{"formula": "hexagonal Zr5Pb3S", "sg": "P63/mcm, no. 193", "case": "Se-for-S substitution (Se_S), 1 in 4", "xc": "r2SCAN meta-GGA", "energy of substitution [eV]": 0.8}
{"formula": "hexagonal Ca2Au3Bi", "sg": "P6/mmm, no. 191", "case": "Ti-for-Ca substitution (Ti_Ca) (next to 12 Au and 2 Ca), 1 in 12", "xc": "DFT (PBEsol)", "energy of substitution [eV]": 1.8}